First-principles data

According to r²SCAN+SOC, the (001) surface of NbW2Mo8 [C2/m] (11.9 Å film) has a work function of 3.99 eV. At the GGA-PBEsol level, the (110) surface of Sc4ZrRu5 [P4/mmm] (9.0 Å film) shows a work function of 4.12 eV. According to GGA-PBEsol, the (100) surface of tetragonal Ti6MoCu [I4/mmm] (10.7 Å thick film) has a work function of 4.17 eV. According to r2SCAN meta-GGA, the (001) surface of orthorhombic IrIn2O6 [Pnnm] (13.1 Å thick film) has a work function of 4.97 eV. At the HSE06 hybrid DFT level, the (100) surface of tetragonal BaAu2GaGe [P4/nmm] (9.2 Å thick film) shows a work function of 3.65 eV. According to r2SCAN meta-GGA, the (100) surface of orthorhombic Co2Pt [Pnma] (7.7 Å thick film) has a work function of 4.63 eV. At the r2SCAN meta-GGA level, the (100) surface of tetragonal Hf4NiGe [I422] (6.5 Å thick film) shows a work function of 3.06 eV. According to HSE06 hybrid DFT, a slab cut parallel to the (010) plane of Nb5Ni (slab thickness ca. 13 Å, Miller indices {110} in the underlying cubic lattice, V substitution at the outermost Nb positions) has a work function of 4.34 eV.